DFT results

Q: What does r2SCAN+rVV10 give for one CO molecule in Si32C16O48H32 model of organosilicate glass (SiCOH) in which one bridge in four is CH2 (at one cell's lowest site, centred 2.76 Å from the nearest atom of the undisturbed glass, closest contact O to H 2.49 Å, at rest) (remark: the glass is a bond-switching model)?
A: The highest harmonic frequency from the guest-only partial Hessian is 2170 cm⁻¹, the 2nd highest guest harmonic frequency in the frozen-host approximation is 130 cm⁻¹, the 3rd highest harmonic eigenfrequency of the guest with the glass immobilised is 90 cm⁻¹, the 4th highest harmonic frequency from the guest-only partial Hessian is 80 cm⁻¹, the 5th highest harmonic frequency from the guest-only partial Hessian is 60 cm⁻¹ and the 6th highest harmonic frequency from the guest-only partial Hessian is 50 cm⁻¹.

Q: What does r2SCAN+rVV10 give for one He atom in reduced-density amorphous SiO2 (at one cell's bottleneck, in a ring of 8 Si and 8 O atoms, centred 2.31 Å from the nearest atom of the undisturbed glass, closest contact He to O 2.44 Å, at the transition state) (remark: the glass is a bond-switching model)?
A: The highest harmonic frequency from the guest-only partial Hessian is 380 cm⁻¹ and the 2nd highest guest harmonic frequency in the frozen-host approximation is 140 cm⁻¹.

Q: What does r2SCAN+rVV10 give for one CO molecule in organosilicate glass (SiCOH) with two methyl groups to three Si (modelled as Si27C18O45H54) (at one cell's lowest site, centred 2.77 Å from the nearest atom of the undisturbed glass, closest contact C to H 2.60 Å, at rest) (remark: the glass is a bond-switching model)?
A: The highest harmonic frequency from the guest-only partial Hessian is 2180 cm⁻¹, the 2nd highest guest harmonic frequency in the frozen-host approximation is 140 cm⁻¹, the 3rd highest harmonic eigenfrequency of the guest with the glass immobilised is 130 cm⁻¹, the 4th highest harmonic frequency from the guest-only partial Hessian is 100 cm⁻¹, the 5th highest harmonic frequency from the guest-only partial Hessian is 80 cm⁻¹ and the 6th highest harmonic frequency from the guest-only partial Hessian is 60 cm⁻¹.

Task: estimate the r2SCAN+rVV10 result for one HF molecule in hydrogenated amorphous carbon (a-C:H) with 36% H (modelled as C96H54) (at one cell's bottleneck, in a ring of 26 C atoms, centred 1.44 Å from the nearest atom of the undisturbed glass, closest contact H to C 1.64 Å, at the transition state) (remark: the glass is a bond-switching model).
Answer: highest harmonic frequency from the guest-only partial Hessian 3130 cm⁻¹, 2nd highest guest harmonic frequency in the frozen-host approximation 820 cm⁻¹, 3rd highest harmonic eigenfrequency of the guest with the glass immobilised 610 cm⁻¹, 4th highest harmonic frequency from the guest-only partial Hessian 400 cm⁻¹ and 5th highest harmonic frequency from the guest-only partial Hessian 240 cm⁻¹